DFT results

Calculations on FeZnO3 in R-3, No. 148 with r2SCAN+rVV10 yield a DOS within ~0.4 eV of E_F of 0.327 states/eV per atom, a spin polarisation in the vicinity of the Fermi level of 95.40 % and a largest local spin magnetic moment μ_spin of 3.376 μB.

With GGA-PBEsol, we obtain for Ti4Fe3RuAl8 in P-43m, No. 215 a ΔH_f of -0.43 eV atom⁻¹.

Calculations on the (11-20) NaLi4NBr2 surface in R-3m, No. 166 (5.7 Å film) with HSE06 hybrid DFT yield a computed band gap of 2.43 eV.

With PET-OMat-S (machine-learned potential), we obtain for the As_{Se} defect in ordered SrSe0.8Te0.2 in I4/m, No. 87 (1 in 16) an energy of substitution of 2.37 eV.

With r2SCAN+rVV10, we obtain for Bi substituting for Sn in a sheet of SnTeS4 (1 in 12) (remark: doubtful: it includes the strain energy of another functional's geometry) an energy of substitution of 1.09 eV.

Calculations on Ba4In4As3P in Pm with DFT-LDA (remark: doubtful: it includes the strain energy of another functional's geometry) yield a ΔH_f of -0.88 eV atom⁻¹.

Calculations on the Sc_{Zr} defect in cubic zirconium carbide (1 in 16) with HSE06 hybrid DFT (remark: doubtful: it includes the strain energy of another functional's geometry) yield an energy of substitution of 1.22 eV.

With HSE06 hybrid DFT, we obtain for CaIr2GaSi in P4/nmm, No. 129 (remark: doubtful: it includes the strain energy of another functional's geometry) a ΔH_f of -0.91 eV atom⁻¹.

Calculations on the neutral O_{i} defect in Hf5Si4 in P-31m, No. 162 (54-atom cell, Si-rich) with GGA-PBEsol yield a formation enthalpy of -2.28 eV.

With r2SCAN+SOC, we obtain for the neutral V_{Pd} defect in Pt3Pd3GeSi2 in P3, No. 143 (27-atom cell) a DOS within ~0.4 eV of E_F of 0.222 states/eV per atom.

Calculations on the (001) La5Ga2 surface in C2/c, No. 15 (8.7 Å film) with HSE06 hybrid DFT (remark: doubtful: the cells may differ in a second way, such as a distortion that only some of them made, so their differences needn't come from the stated change) yield a workfunction of 2.75 eV.

Calculations on the (100) SrMgAu5 surface in I-4m2, No. 119 (3.6 Å film) with HSE12 (remark: doubtful) yield a DOS within ~0.2 eV of E_F of 0.312 states/eV per atom.

Calculations on the (110) MnFe3 surface in P4/mmm, No. 123 (5.9 Å film) with GAM yield a computed band gap of 0.00 eV.

Calculations on the (110) HfPdNi surface in I4mm, No. 107 (4.6 Å film) with mBEEF yield a workfunction of 4.10 eV.

With mBEEF, we obtain for the neutral V_{As} defect (next to 2 Ga and 2 In) in In2Ga3AlAs6 in P2, No. 3 (24-atom cell) (remark: doubtful) a total magnetic moment per cell of 0.245 μB and a largest local spin magnetic moment μ_spin of 0.026 μB.

Calculations on the F_{O} defect (next to 1 Fe) in K2NaFeO3 in Cmme, No. 67 (1 in 12) with optB88-vdW yield a computed maximum gap around the Fermi energy of 1.074 eV and a computed gap between the highest occupied and lowest unoccupied levels of 1.074 eV.

With HISS, we obtain for the (100) La2Ir2Pt2P3 surface in I-4m2, No. 119 (4.1 Å film) (remark: doubtful: it includes the strain energy of another functional's geometry) a specific surface energy of 1.69 J/m².

With PET-OMAD-S (machine-learned potential), we obtain for the (100) CaZn2Sn2 surface in I4/mmm, No. 139 (9.0 Å film) a specific surface energy of 0.54 J/m².

Calculations on the neutral V_{O} defect (5-fold site) in Ba2CuTeO6 in I4/mmm, No. 139 (30-atom cell, from the pure elements) with GGA-PBEsol yield a formation enthalpy of 1.89 eV.

With r2SCAN+D3(BJ), we obtain for a sheet of CuF3 in C2/m (1 layer) a cleaving energy of 0.21 J/m².

With HLE16, we obtain for the (010) CsCl2 surface in C2/m, No. 12 (4.7 Å film) an ionization potential of 7.60 eV.

Calculations on the (110) WPt2Ge3 surface in Pmc2_1, No. 26 (10.1 Å film) with DFT-LDA yield a workfunction of 4.98 eV.

Calculations on Cd3Zn2Se2Te3 in Imm2, No. 44 with HSE06 hybrid DFT yield a cell length a of 4.388 angstrom, a b-axis lattice constant of 4.406 angstrom, a cell length c of 31.12 angstrom, a density of 5.567 g/cm³, an average distance from each atom to its closest neighbor of 2.671 angstrom and a minimum nearest-neighbour distance of 2.531 angstrom.

Calculations on the (010) Ta2Co3Cu3 surface in Cm, No. 8 (5.4 Å film) with GGA-PBEsol yield a DOS within ~0.2 eV of E_F of 1.134 states/eV per atom.

Calculations on Fe13Ge3 in Pm-3m, No. 221 with PBEsol+DMFT yield a maximum long-time d-shell magnetic moment in the paramagnetic phase of 2.307 μB and a highest instantaneous on-site magnetic moment of the d electrons of 2.570 μB.

Calculations on the N_{S} defect (site 2 of 3) in γ-lithium thiophosphate (1 in 16) with r2SCAN+D3(BJ)-ATM yield an energy of substitution of 2.32 eV.

Calculations on the (100) CsK2OsO4 surface in I-4m2, No. 119 (16.0 Å film) with r2SCAN meta-GGA yield a specific surface energy of 0.36 J/m².

Calculations on the (100) Y3IrO surface in Cmcm, No. 63 (5.5 Å film) with HSE06 hybrid DFT yield a workfunction of 3.12 eV.

Calculations on the neutral Ga_{C} defect in Nb4GaC2 in R-3m, No. 166 (28-atom cell, from the pure elements) with GGA-PBEsol yield a formation enthalpy of 4.96 eV.

Calculations on RhGaSe3 in P21/m with TASK (remark: doubtful) yield a hole effective mass (harmonic mean over directions) of 1.890 m₀.

Calculations on the (110) MgIr4 surface in I4/m, No. 87 (12.9 Å film) with HSEsol yield a DOS within ~0.2 eV of E_F of 0.535 states/eV per atom.

Calculations on Ga substituting for Fe in LiLa2FeO6 in R-3 (1 in 4) with PBEsol+SOC (remark: not the ground state) yield a total magnetic moment per cell of 7.052 μB, a largest local spin magnetic moment μ_spin of 2.287 μB and a largest absolute orbital contribution to an atom's magnetic moment of 0.001 μB.